- γ-InSe (R3m), interstitial C, with the pure elements as reservoirs: DFT-HSE06 (remark: a lower state may be missing; not checked against measurements) formation energy at the VBM for charge state +1 4.83 eV, formation energy at the VBM for charge state -1 5.48 eV